compound & symmetry & theory & result \\
\hline
Pd$_{2}$Co & #12 & MEAM (force field) & shear modulus (Hill average) 78.61 GPa; Young's modulus (Hill average) 213.0 GPa; Poisson's ratio (Hill average) 0.355; longitudinal speed of sound in a polycrystal 5.614 km/s; transverse speed of sound in a polycrystal 2.664 km/s; elastic Debye temperature 374.0 K \\
CdHg4Se2S3 & C2 & PET-OMAD-S (machine-learned potential) & bulk modulus 55 GPa \\